## zircon (ZrSiO₄), manganese-for-silicon substitution
hybrid DFT (HSE06) results
distance from the Mn atom to its nearest neighbour, O (charge +2): 1.61 Å
displacement of the Mn atom from the lattice site (charge +2): 0.00 Å
distance from the Mn atom to its nearest neighbour, O (charge +1): 1.66 Å
displacement of the Mn atom from the lattice site (charge +1): 0.00 Å
distance from the Mn atom to its nearest neighbour, O (charge 0): 1.73 Å
displacement of the Mn atom from the lattice site (charge 0): 0.00 Å